Computed values

formula & space group & case & expt. & functional & result \\
\hline
Ni6GeAsP & P-62c & - & - & DFT (r2SCAN) & computed bandgap 0.0 eV \\
Ti$_9$(SH)S$_{17}$ & P3m1 & - & - & DFT (r2SCAN) & volumetric mass density 3.03 g/cm3; cohesive energy per atom 4.93 eV per atom; total density of states (TDOS) at E$_F$ 0.322 per eV per atom \\
LuSc$_3$Al$_8$ & R3m & - & - & DFT (r2SCAN) & magnetic moment 0.0 μB per atom \\
CsRbBa$_3$IrTa$_3$O$_{13}$ & Amm2 & - & - & r²SCAN+rVV10 & bulk elastic modulus 115 GPa \\
MgAlSbTe & Pmn2$_1$ & - & - & r²SCAN+rVV10 & lightest principal electron mass 0.25 m_e; electron effective mass in the heaviest direction 0.60 m_e; vertical energy gap from the conduction band edge to the next band up 0.33 eV; closest approach in energy of the next band to the lowest conduction band in the vicinity of the CBM 0.00 eV; splitting between the spin-up and spin-down conduction band minima 0.00 eV; smallest principal effective mass of holes 0.15 m_e \\
LiMg$_6$ScGa$_8$Al$_8$O$_{32}$ & P1 & - & - & DFT (r2SCAN) & volumetric mass density 4.54 g/cm3; cohesive energy per atom 5.67 eV per atom \\
(010) Co$_2$Ni$_3$Zn$_2$Ga$_2$Ge$_2$ surface & Immm & slab: large & - & RPBE & adsorption energy of COOH calculated with the RPBE functional -0.59 eV; adsorption energy of HCOO calculated with the RPBE functional -0.85 eV; ΔE_COOH* − ΔE_HCOO* calculated with RPBE 0.25 eV \\
LaReO$_4$(CO$_3$) & Pca2$_1$ & - & - & r²SCAN+rVV10 & magnetic moment 0.0 μB per atom \\
Ba$_2$Ta$_2$O$_7$ & Cmcm & - & - & hybrid DFT (HSE06) & formation energy -3.1 eV per atom \\
In2Ga4SeS5 & Cc & - & - & r²SCAN+rVV10 & volumetric mass density 4.37 g/cm3; E$_{hull}$ (compound itself excluded from the hull) 20 meV per atom; cohesive energy per atom 3.68 eV per atom \\
CdTe & Pbca & - & CdTe (F-43m): cohesive energy = 2.06 eV per atom (heats of formation); CdTe (zincblende, F-43m): density = 5.87 g/cm³ & r²SCAN+rVV10 & volumetric mass density 5.68 g/cm3; E$_{hull}$ (compound itself excluded from the hull) 53 meV per atom; cohesive energy per atom 2.36 eV per atom \\
X1-Tb$_2$SiO$_5$ & - & ion: Cu, by: interstitial, directions: 1 & - & HSE06 (on a learned potential's structures, which DFT didn't relax again where its forces were small, with any size correction from that potential's own relaxations, and in HSE06's lattice) & E$_m$ (Cu_i, lowest-barrier path, HSE06) 0.74 eV \\
PtGe2Si3As2 & P-1 & (010) surface & - & r²SCAN+rVV10 & surface energy per unit area 1.2 J m-2 \\
BaLaMgSbO$_6$ & Pc & - & - & DFT (PBEsol) & modulus of rigidity 72 GPa; Young modulus 183 GPa \\
YMo$_4$Ge$_2$ & Pnnm & - & - & DFT (PBEsol) & volumetric mass density 8.44 g/cm3; E$_{hull}$ (compound itself excluded from the hull) 140 meV per atom; total density of states (TDOS) at E$_F$ 0.59 per eV per atom \\
Rb$_2$Rh$_4$SiAs$_3$ & P4mm & - & - & DFT (r2SCAN) & magnetic moment 0.0 μB per atom \\